We ran r2SCAN on Co3Ni12Pt in P4/mmm, No. 123 and found that its Co–Ni nearest-neighbor distance is 2.44 Å, its d_NN(Ni–Ni) is 2.44 Å and its Ni–Pt nearest-neighbor distance is 2.52 Å.
We ran r2SCAN on Ca2CuGe in P21/m and found that its logarithmic derivative of the magnetic moment with respect to volume is 9.59 and its bulk modulus B is 40.8 GPa.
We ran r2SCAN on AlCm3TiS7 in P6_3, No. 173 and found that its mean atomic volume is 22 Å³/atom.
When SiB3 in Imma is calculated with r2SCAN, the density of states effective mass for electrons is 1.1 m_e, the effective density of states in the conduction band at 300 K is 3e+19 cm^-3, the ΔE to next CB is 0.72 eV, the valence-band hole effective mass is 0.69 m_e, the hole density-of-states effective mass is 1.1 m_e and the effective density of states for holes at T = 300 K is 2.8e+19 cm^-3.
We ran r2SCAN on Rh3H8 in Pm-3m, No. 221 and found that its ⟨q_Bader⟩(Rh) is 0.33 e and its ⟨q_Bader⟩(H) is -0.12 e.
We ran r2SCAN+rVV10 on C16H16O5S in P-1, No. 2 and found that its occupation n_3p per S atom is 1.4 and its barycentre of the filled part of the S 3p band referenced to the valence band edge E_v is -7.19 eV.
When Y5InAl4 in P4/mmm is calculated with r2SCAN, the K_0 is 65 GPa.
When Y2AuZn2 in C2/m, No. 12 is calculated with r2SCAN, the ε_1 at 633 nm is -8.2 and the absorptive part ε_2 of the complex permittivity for 633 nm light is 9.9.
When Rb3Mn2S4 in C2/c, No. 15 is calculated with r2SCAN+rVV10, the ⟨q_Bader⟩(Rb) is 0.80 e, the ⟨q_Bader⟩(Mn) is 1.19 e and the ⟨q_Bader⟩(S) is -1.20 e.
When TiNiPdPt in I-4m2 is calculated with r2SCAN, the ω_p is 3.83 eV, the √⟨v_F²⟩ is 3.73 ×10⁵ m/s, the figure of merit ρ_0λ is 14.7 ×10⁻¹⁶ Ω m², the minimum plasma frequency is 3.56 eV, the maximum plasma frequency is 4.31 eV and the ρ_0λ along the best axis is 13.5 ×10⁻¹⁶ Ω m².
We ran r2SCAN on CuAu3 in I4/mmm, No. 139 and found that its occupation n_3d per Cu atom is 9.8, its Cu 3d-band center vs. E_F (occupied states) is -2.30 eV, its occupation n_5d per Au atom is 9.8 and its Au 5d-band center vs. E_F (occupied states) is -4.58 eV.
We ran r2SCAN on Sr8InGa2 in Imm2, No. 44 and found that its magnitude of the Ga quadrupole coupling constant is 14.5 MHz and its Ga NQR frequency ν_NQR (highest line) is 7.56 MHz.
When Ca2IrPt3Si4 in P-4m2, No. 115 is calculated with r2SCAN, the ω_p is 4.28 eV, the √⟨v_F²⟩ is 6.46 ×10⁵ m/s, the figure of merit ρ_0λ is 17.7 ×10⁻¹⁶ Ω m², the minimum plasma frequency is 1.80 eV, the maximum plasma frequency is 5.08 eV and the ρ_0λ along the best axis is 12.5 ×10⁻¹⁶ Ω m².
When YNi2Si in P6_3/mmc, No. 194 is calculated with r2SCAN, the bulk resistivity times mean free path along the axis where the product is largest is 16.7 ×10⁻¹⁶ Ω m².
We ran r2SCAN on TlNb(PO4)2 in C2/m, No. 12 and found that its mean atomic volume is 16 Å³/atom.
When C12H19N3O2 in P-1, No. 2 is calculated with r2SCAN+rVV10, the mean atomic volume is 8 Å³/atom.
When YScIrAg in F-43m, No. 216 is calculated with r2SCAN, the ω_p is 4.80 eV, the √⟨v_F²⟩ is 5.56 ×10⁵ m/s and the figure of merit ρ_0λ is 12.2 ×10⁻¹⁶ Ω m².
When K3Mg2VF9 in P-3m1, No. 164 is calculated with r2SCAN+U, the mean atomic volume is 13 Å³/atom.
We ran r2SCAN on MgInAlS4 in I-4, No. 82 and found that its stiffness matrix element C16 is 0.9 GPa.
We ran r2SCAN on Mg2Pt3Cu in Cmmm and found that its CIELAB lightness is 80, its CIELAB a* is 0.00, its b* is 3 and its CIELAB chroma C* is 3.
We ran r2SCAN+rVV10 on Bi3AsTe3 in P2_1/m, No. 11 and found that its ⟨q_Bader⟩(Bi) is 0.74 e, its ⟨q_Bader⟩(As) is -0.70 e and its ⟨q_Bader⟩(Te) is -0.51 e.
When SrLaTe2 in P-3m1, No. 164 is calculated with r2SCAN+rVV10, the CIELAB lightness is 43, the CIELAB a* is 6, the b* is -11 and the CIELAB chroma C* is 13.
We ran r2SCAN on 119Sn Mössbauer spectroscopy of YPt2Sn in Cmcm, No. 63 and found that its δ(Sn) relative to CaSnO3 or SnO2 is 1.69 mm/s, its quadrupole splitting (QS) at the Sn site is -0.90 mm/s, its principal component of the electric field gradient at the tin site is 10.8 ×10²¹ V/m² and its asymmetry parameter of the electric field gradient at Sn is 0.05.
When In3NpF7 in Cm, No. 8 is calculated with HSE06, the calculated band gap E_g is 2.6 eV.
We ran HSE06 on C14H13PS in P21 and found that its calculated direct gap E_g^dir is 4.21 eV and its calculated band gap with SOC is 4.20 eV.
We ran r2SCAN on Fe2Pd3Pt in Cmcm, No. 63 and found that its μ_0M_s is 1.06 T and its spin polarization P at the Fermi energy is -49 %.
We ran r2SCAN on KY(TeO3)2 in Pnma, No. 62 and found that its calculated direct gap E_g^dir is 3.45 eV and its calculated band gap with SOC is 3.44 eV.
When CoPt9Al2 in P4/mmm is calculated with r2SCAN, the μ_Co is 2.39 μB.
When Sr2Pd3Ga4Sn in P-4m2, No. 115 is calculated with r2SCAN, the E_form is -0.7 eV per atom.
When ordered Ta1.5Nb1.5Sb in Pmm2, No. 25 is calculated with r2SCAN, the G is 90.2 GPa, the tensile modulus is 234 GPa, the Poisson's ratio is 0.30, the ρ_calc is 12.1 g cm⁻³, the bulk modulus B is 190 GPa and the universal anisotropy index A^U is 0.39.
When Ba3GaSb in C2/m, No. 12 is calculated with r2SCAN+rVV10, the Sb 5s-band center vs. E_F (occupied states) is -8.64 eV, the occupation n_5p per Sb atom is 4.9 and the Sb 5p-band center vs. E_F (occupied states) is -1.88 eV.
We ran r2SCAN on Hf2FeRh in P4/mmm, No. 123 and found that its reflectance (λ = 450 nm) is 45 %, its reflectance (λ = 550 nm) is 46 %, its reflectance (λ = 633 nm) is 47 % and its reflectance (λ = 650 nm) is 48 %.